DFT results

Crystal  Symmetry  System  measured  Method  Remark  net spin moment [μB/atom]
Rb6Mn2O5  C2/m  -  -  PBE+U  -  0.0
face-centered cubic Ni  -  -  saturation moment per atom 0.61 μB (fcc)  PBE  -  0.6
HfVSSe3  P3m1, trigonal  -  -  rev-vdW-DF2  -  0.2
CsRb2V3O6  P1, triclinic  -  -  r2SCAN  -  0.0
CaFeOS  Cmc21, orthorhombic  (001) biaxial strain, ε_∥ = -1.5%, ε_⊥ = 0  -  vdW-DF-cx  -  0.0
Ni3Al  Fm-3m, cubic  at the lattice parameters of Ni3Sn  unstrained Ni3Al (Pm-3m): saturation moment per atom 0.0563 μB (magnetization measurement)  PBE  -  0.0
CrNiC2O6  R-3, rhombohedral  -  -  vdW-DF-cx  -  0.2
SrFe2ZrO6  P4/mmm, tetragonal  -  -  HSE06  -  1.0
RuCo3GeSi3  R3, rhombohedral  -  -  LDA  -  0.1
Li8Ni2Ge3  R-3c, rhombohedral  -  -  PBE  -  0.0
RuCo6Ni  Pm, monoclinic  -  -  PBE  -  1.3
Mn2PdCo  Pmmm  -  -  r2SCAN  not the ground state  2.3